Computed values

At the r2SCAN+rVV10 level, Pb2O3(100) covered by InSb(110) shows an ideal work of separation (W_sep) of 0.50 J/m², a minimum atom–atom distance between film and substrate of 1.97 Å and an interface dipole Δ of 0.33 eV.
According to r2SCAN+rVV10, Ca4P2O(001) covered by Ba2ZnN2(001) has an ideal work of separation (W_sep) of 0.79 J/m², a minimum atom–atom distance between film and substrate of 2.38 Å and an interface dipole Δ of -1.80 eV.